When Ti₃SiC₂(0001) [P6₃/mmc] deposited on NiSi₂(110) [Fm3̄m] is calculated with r²SCAN+rVV10, the work of separation is 4.33 J/m², the shortest distance across is 2.44 Å and the contact potential is 0.116 eV.
When Fm-3m RbCl(100) on F-43m InSb(100) is calculated with r²SCAN+rVV10, the work of separation is 0.308 J/m², the shortest distance across is 2.81 Å and the interface dipole is -1.08 eV.
We ran r²SCAN+rVV10 on Mg₃Sb₂(101̄1) [P3̄m1] deposited on SnSe(100) [Pnma] and found that its work of separation is 0.504 J/m², its shortest distance across is 2.64 Å and its interface dipole is -0.0607 eV.
We ran r²SCAN+rVV10 on TbMg(100) [Pm3̄m] deposited on ZnGa₂S₄(100) [I4̄] (remark: this method failed a lab check: work of separation) and found that its work of separation is 3.25 J/m².
When Pm-3m TiRu(100) on R-3m CaGa2As2(11-20) is calculated with r²SCAN+rVV10 (remark: this method failed a lab check: work of separation), the work of separation is 3.17 J/m².
We ran r²SCAN+rVV10 on SrAg₅(101̄0) [P6/mmm] deposited on Fe₃Al₂Si₄(021) [Cmcm], coincidence cell 3 and found that its work of separation is 2.00 J/m², its shortest distance across is 2.45 Å and its contact potential is -0.147 eV.
We ran r²SCAN+rVV10 on BaMgF₄(010) [Cmc2₁] deposited on CuInS₂(101) [I4̄2d] and found that its work of separation is 0.292 J/m², its shortest distance across is 2.24 Å and its interface dipole is -0.460 eV.
We ran r²SCAN+rVV10 on LaRu₂(110) [Fd3̄m] deposited on SiGe(110) [F4̄3m] (remark: this method failed a lab check: work of separation) and found that its work of separation is 3.62 J/m².
We ran r²SCAN+rVV10 on CdS(110) [F4̄3m] deposited on AlInN₂(100) [Pmc2₁] [wurtzite (11-20)] and found that its work of separation is 1.17 J/m², its shortest distance across is 2.21 Å and its interface dipole is 0.272 eV.
We ran r²SCAN+rVV10 on Au(111) [Fm3̄m] deposited on SrZnO₂(001) [Pnma] (remark: this method failed a lab check: work of separation) and found that its work of separation is 1.12 J/m².
When Fm-3m Pt(110) on Pm-3m SrTiO3(110), fit 2 is calculated with r²SCAN+rVV10 (remark: this method failed a lab check: work of separation), the work of separation is 1.67 J/m².
We ran r²SCAN+rVV10 on Fe₃C(110) [Pnma] deposited on BaMg₂P₂(101̄1) [P3̄m1] (remark: this method failed a lab check: work of separation) and found that its work of separation is 1.36 J/m².
When Au(001) on B2O3(01−11) (trigonal boria structure) is calculated with r²SCAN+rVV10 (remark: this method failed a lab check: a work of adhesion's change between two substrates), the work of separation is 0.350 J/m², the work of adhesion (at most twice the metal's surface energy) is 0.349 J/m² and the contact angle is 139 degrees.
We ran r²SCAN+rVV10 on Ag(111) on top of BaO-terminated BaZrO₃(001) (remark: this method failed a lab check: a work of adhesion's change between two substrates) and found that its work of separation is 0.590 J/m², its work of adhesion (at most twice the metal's surface energy) is 0.586 J/m² and its contact angle is 122 degrees.
When Sr₂NI(0001) [R3̄m] deposited on MgGeAs₂(110) [I4̄2d] is calculated with r²SCAN+rVV10, the work of separation is 0.254 J/m², the shortest distance across is 2.81 Å and the interface dipole is -0.310 eV.
When Sc₂O₂S(0001) [P6₃/mmc] deposited on NaScO₂(0001) [R3̄m] is calculated with r²SCAN+rVV10, the work of separation is 0.376 J/m², the shortest distance across is 2.37 Å and the interface dipole is 0.932 eV.
When Si₂CN₄(100) [Aea2] deposited on MgTe(101̄0) [P6₃mc] is calculated with r²SCAN+rVV10, the work of separation is 0.731 J/m², the shortest distance across is 2.07 Å and the interface dipole is -0.890 eV.
When Pm-3m CoGa(110) on Ia-3 La2O3(110) is calculated with r²SCAN+rVV10 (remark: this method failed a lab check: work of separation), the work of separation is 1.08 J/m².
We ran r²SCAN+rVV10 on Fm-3m Ag(111) on R-3m Bi2Te2Se(0001) (remark: this method failed a lab check: work of separation) and found that its work of separation is 0.744 J/m².
When CuAlO₂(101̄0) [P6₃/mmc] deposited on BaTiO₃(100) [P4mm] is calculated with r²SCAN+rVV10, the work of separation is 0.994 J/m², the shortest distance across is 1.89 Å and the interface dipole is 0.482 eV.
We ran r²SCAN+rVV10 on CaMg₂Bi₂(0001) [P3̄m1] deposited on Cs₂Se₃(110) [Cmc2₁] and found that its work of separation is 0.453 J/m², its shortest distance across is 2.61 Å and its interface dipole is 0.463 eV.
When Ta₂Si(211) [I4/mcm] deposited on TaN(100) [Fm3̄m] is calculated with r²SCAN+rVV10, the work of separation is 3.18 J/m², the shortest distance across is 2.27 Å and the contact potential is 1.34 eV.
When CaTiO₃(100) [Pnma] deposited on Li₂Se(110) [Fm3̄m] is calculated with r²SCAN+rVV10, the work of separation is 0.627 J/m², the shortest distance across is 1.89 Å and the interface dipole is -0.475 eV.
We ran r²SCAN+rVV10 on I4/mcm Co2B(101) on Im-3m Nb(100) and found that its work of separation is 5.10 J/m², its shortest distance across is 2.22 Å and its contact potential is 0.843 eV.
We ran r²SCAN+rVV10 on Pd₂₀Te₇(101̄1) [R3̄] deposited on Nb₃B₂(100) [P4/mbm] and found that its work of separation is 3.96 J/m², its shortest distance across is 2.21 Å and its contact potential is 0.798 eV.
When AgScSe₂(0001) [P3̄m1] deposited on BaZnO₂(101̄0) [P3₁21] is calculated with r²SCAN+rVV10, the work of separation is 1.28 J/m², the shortest distance across is 2.23 Å and the interface dipole is -0.283 eV.
We ran r²SCAN+rVV10 on P42/nmc HfO2(001) on F-43m LiAlGe(110), fit 2 and found that its work of separation is 1.20 J/m², its shortest distance across is 1.76 Å and its interface dipole is -0.435 eV.
We ran r²SCAN+rVV10 on CoSi₂(110) [Fm3̄m] deposited on AlGaN₂(100) [Pmc2₁] [wurtzite (11-20)] (remark: this method failed a lab check: work of separation) and found that its work of separation is 2.36 J/m².
When Ba₃W₂O₉(112̄0) [R3̄c] deposited on GeO₂(100) [P4₂/mnm] is calculated with r²SCAN+rVV10, the work of separation is 0.378 J/m², the shortest distance across is 3.04 Å and the interface dipole is -1.35 eV.
We ran r²SCAN+rVV10 on Fm-3m CoSi2(111) on Pm-3m ScPt3(111) and found that its work of separation is 3.66 J/m², its shortest distance across is 2.27 Å and its contact potential is 0.297 eV.
We ran r²SCAN+rVV10 on F-43m GaSb(110) on Pm-3m BaZrO3(110), fit 4 and found that its work of separation is 0.707 J/m², its shortest distance across is 1.90 Å and its interface dipole is 1.47 eV.
We ran r²SCAN+rVV10 on CoAsS(120) [Pca2₁] deposited on CuInS₂(101) [I4̄2d] and found that its work of separation is 0.915 J/m², its shortest distance across is 2.25 Å and its interface dipole is -0.438 eV.